Simulation summary

- GaCs4Cl5 (I4): r2SCAN+rVV10 shifted to the HSE06 gap ordinary refractive index at 589 nm 1.72, index of refraction for c-polarized light (589 nm) 1.73
- C7H4F2O2 (P2_1/c): r2SCAN+rVV10 shifted to the HSE06 gap refractive index at 589 nm nearly normal to the bc plane 1.57, real part of the refractive index for E ∥ b at 589 nm 1.87, refractive index at 589 nm at 4° to the c axis 1.91
- VSn2Sr3O9 (C2/m): r2SCAN+U shifted to the HSE06 gap index of refraction at 589 nm along a principal axis tilted 8° from b 1.98, refractive index at 589 nm at 39° to the c axis 1.98, refractive index at 589 nm for light polarized at 39° to a 2.08
- Se2S (P1): r2SCAN+rVV10 shifted to the HSE06 gap refractive index at 589 nm at 40° to the c axis 2.45, index of refraction at 589 nm for light polarized almost perpendicular to the ac-plane 2.75, refractive index at 589 nm for light polarized at 41° to a 3.44